Task: estimate the the study of a defect (r2SCAN, along one configuration coordinate) result for Si on P's site in Al4AsP3 [P63mc].
Answer: room-temperature width of the acceptor's emission band 0.27 eV and defect's Huang-Rhys factor 4.9

Q: What does r2SCAN give for a N substitutional on O in NaW2O5(AsO4) [P212121]?
A: The room-temperature width of the acceptor's emission band is 0.76 eV.